Mg6MnN5 (P63/mcm) was studied in r2SCAN meta-GGA (remark: elastically unstable), where its density ρ equals 3.07 g/cc.

CsMnHP3O10 (C2) was studied in r2SCAN+U, where its density ρ equals 3.13 g/cc.

Au$_3$CuSr$_2$Sb$_4$ (P$\bar{4}$m2, No. 115) was studied in r2SCAN+rVV10, where its density ρ equals 8.85 g/cc.

Within r2SCAN meta-GGA, RuBaO$_3$ (P3m1, No. 156) (remark: elastically unstable) is found to have a density ρ of 6.50 g/cc.